Calculated properties

At the SCAN level, triclinic Y4AlGa3O12 (P-1) (remark: doubtful: it includes the strain energy of another functional's geometry) shows a mixing enthalpy with respect to Pnma YGaO3 and Pnma YAlO3 of 4.786 meV/atom.